Computed values

According to PBE, the TiC electrode on the HfO2/SiO2 bilayer (1.8 nm/0.7 nm) with 2 N at the O plane and 1 Si at the cap plane has a V_T of -0.112 V, a metal gate EWF of 4.09 eV and an interfacial work of separation of 7.93 J/m².
At the LDA level, HfN on 2.3 nm HfO2 and 0.7 nm SiO2, cap plane with 2 Al, oxygen plane with 3 vacant, contact plane with 4 vacant, second plane with 2 O shows a V_T of 0.0207 V, a log10 of the gate leakage current density of -4.81 A/cm², a metal gate EWF of 4.23 eV and an interfacial work of separation of 6.26 J/m².
According to LDA, the TiN electrode on the HfO2/SiO2 bilayer (1.8 nm/0.4 nm) with 2 N at the O plane and 2 Al at the cap plane has a V_T of 0.353 V, a log10 of the gate leakage current density of -2.31 A/cm², a metal gate EWF of 4.54 eV and an interfacial work of separation of 6.11 J/m².
At the PBE level, the WC gate on 2.2 nm HfO2 with a 0.5 nm SiO2 interfacial layer and an oxygen plane incorporating 1 C and 2 N shows a V_T of 0.250 V, a log10 of the gate leakage current density of -4.29 A/cm², a number of channel carriers per unit area of 7.64 10¹²/cm², a metal gate EWF of 4.45 eV and an interfacial work of separation of 7.17 J/m².